Computed values

Compound	System	Method	Remark	net Al loading per cycle at T = 100 °C [atoms/nm²]	net Zr loading per cycle at T = 100 °C [atoms/nm²]	net Al loading per cycle at T = 200 °C [atoms/nm²]	net Zr loading per cycle at T = 200 °C [atoms/nm²]
thermal ALD of ZrAl3 on Al-terminated D023-ZrAl3(110) from Zr(N(CH3)2)3Cp, then AlI3, then H2	doses: 10 Pa for 2 s then 100 Pa for 10 s then 100 Pa for 10 s, with 5 s purges	a mean-field microkinetic model on r²SCAN+rVV10//rev-vdW-DF2 (worse than guessing on published processes)	this model missed its lab check; the model has no sink for the precursor's carbon, so any that stays limits growth; saturation is unsure, as dense layers rebuild the surface; no growth of ZrAl3, with solid ZrC favoured; that may be false, as this functional puts deposition too far uphill	-0.0067	0.00	0.00	0.00